Computed values

We ran transition-state theory on ωB97M-V//r²SCAN+rVV10 on the reaction [C2F3O2]* + MoO2Cl2 → Cl* + [C2F3O2]MoO2Cl at a full inhibitor layer of CF3COOH (bound by CF3COOH + OH* → C2O2F3* + H2O; 3.4 per nm²), less one molecule per cell, on amorphous SiO2 with 4.1 OH per nm² (1.45 nm² cell, gas at 10 Pa) (remark: not checked against measurements; an unconfirmed saddle; one patch of a glass that a learned potential made; the slab has a lower form; with estimated vibrations) and found that its log10 of the rate constant from the adsorbed state in s⁻¹ at 400 °C is 0.5.
We ran r2SCAN meta-GGA on an O atom (bonded to 2 Ga and 1 Zn; 2.97 Å from the defect) at an O vacancy holding one H (charge +1; as H on metal; the missing O was bonded to 1 Ga and 3 Zn; nearest metals Ga at 1.8 Å, Zn at 2.1 Å, Zn at 2.3 Å, Zn at 2.8 Å and Zn at 2.9 Å) in amorphous InGaZnO4 quenched at 270 K/ps (remark: not checked against measurements; a learned potential made the glass; without the cell's charged background, about 0.2 eV higher per unit of positive charge; with the core hole its sign may differ) and found that its O 1s XPS binding energy shift (initial-state approximation) referenced to the mean of all O sites in the defect-free film is 0.13 eV and its O 1s BE shift (initial state only, same atom, defective minus pristine) is 0.20 eV.